## BaPt<sub>4</sub>B<sub>4</sub> (space group I4/m)
DFT (PBE) results
formation enthalpy: -0.40 eV per atom

## CsNaAg2Te2 (space group P-6m2), gap: HSE06, wavelength: 589, thickness: 500
r²SCAN+rVV10 with independent particles and HSE06's gap, where absorption reaches 1 per μm results
absorption onset (α = 1 μm⁻¹): 1.31 eV

## ordered K<sub>0.5</sub>Na<sub>0.5</sub>VCl<sub>3</sub> (space group P312)
r²SCAN+U results
remark: the magnetic order is undecided
maximum atomic magnetic moment μ<sub>max</sub>: 2.55 μB
saturation magnetization: 0.28 T
energy by which FM order is favored over the best competing order: -0.1 meV per magnetic atom

## SbTe<sub>5</sub>SI<sub>3</sub> (space group P2<sub>1</sub>/m)
r²SCAN+D4 results
formation enthalpy: -0.09 eV per atom

## Cs<sub>2</sub>FeO(PO<sub>4</sub>) (space group Cc)
r²SCAN+U results
magnetization M: 0.00 μB per atom

## MnV<sub>4</sub>O<sub>5</sub> (space group R-3m)
r²SCAN+U results
volume: 10.2 A^3/atom

## Cu<sub>2</sub>Ni<sub>3</sub>O<sub>8</sub> (space group C2/m)
r²SCAN+U results
volume: 10.4 A^3/atom

## lutetium tribromide (LuBr<sub>3</sub>) (space group R-3), gap: HSE06
the Bethe-Salpeter equation (on r²SCAN's bands, from HSE06's gap) results
excitation energy of the lowest bright exciton (using the HSE06 band gap): 4.50 eV

## LaSiI (space group P-3m1)
optB86b-vdW results
formation enthalpy: -1.15 eV per atom

## Lu3Hf2Ir3 (space group P63/mcm)
a learned potential, which relaxed it where DFT didn't results
equilibrium volume predicted by a machine-learned interatomic potential: 20.17 A^3/atom
MLIP formation energy of the MLIP-relaxed structure: -0.825 eV per atom
energy above the hull after geometry optimization with a machine-learning force field alone: 51 meV/atom

## K<sub>7</sub>AsTe<sub>2</sub> (space group P6<sub>3</sub>/mmc)
DFT (PBE) results
volume: 43.5 A^3/atom

## Fe2RuO3Cl4 (space group Immm)
r²SCAN+U+rVV10 results
crystal density: 3.90 g/cm^3
decomposition energy (negative if stable): 9 meV/atom

## potassium trifluoroberyllate (KBeF<sub>3</sub>) (space group P2<sub>1</sub>2<sub>1</sub>2<sub>1</sub>)
DFT (PBE) results
magnetization M: 0.00 μB per atom

## Eu<sub>2</sub>OsIr<sub>3</sub>Si<sub>4</sub> (space group P-4m2)
DFT (PBE) results
magnetization M: 0.00 μB per atom

## LiSr<sub>2</sub>Mg<sub>2</sub>N<sub>3</sub> (space group P6<sub>3</sub>/mmc)
the RPA on formation and cohesion (on PBEsol's orbitals) results
cohesive energy in the random-phase approximation: 3.40 eV per atom
formation energy in the random phase approximation: -0.70 eV per atom

## BaBiF<sub>6</sub> (space group P1)
G0W0 from HSE06 results
minimum direct G0W0 band gap (HSE06 starting point): 5.00 eV
difference between the lowest direct and fundamental band gaps (E<sub>dir</sub> − E<sub>g</sub>) from G₀W₀ on top of HSE06: 0.18 eV

## SrMnH<sub>3</sub> (space group P4/mmm)
r2SCAN meta-GGA results
magnetization M: 0.00 μB per atom

## EuRhAs (space group Pnma)
r2SCAN meta-GGA results
magnetization M: 0.00 μB per atom

## Y<sub>4</sub>Rh<sub>4</sub>Si<sub>7</sub> (space group Cmcm)
r2SCAN meta-GGA results
Fermi-level density of states: 0.503 per eV per atom

## Na<sub>4</sub>FeO<sub>2</sub>F<sub>3</sub> (space group C2/m)
r²SCAN+U results
crystal density: 3.44 g/cm^3
decomposition energy (negative if stable): 43 meV/atom

## KHCO3 (space group P-1)
r²SCAN+rVV10 results
calculated E<sub>gap</sub>: 5.86 eV

## TlWOCl<sub>4</sub> (space group C2/m)
r²SCAN+U+rVV10 results
current spin polarization P (maximized over direction): 0.0 %
max. AM spin splitting: 0.00 eV
avg. altermagnetic splitting ΔE<sub>avg</sub>: 0.000 eV

## Hf5Ga3 (space group P63/mcm)
r2SCAN meta-GGA results
crystal density: 11.74 g/cm^3
decomposition energy (negative if stable): -13 meV/atom
energy of cohesion: 5.55 eV per atom
Fermi-level density of states: 0.67 per eV per atom

## Ca<sub>3</sub>Lu<sub>2</sub>C<sub>7</sub> (space group I4/mmm)
r2SCAN meta-GGA results
crystal density: 5.20 g/cm^3
energy of cohesion: 5.89 eV per atom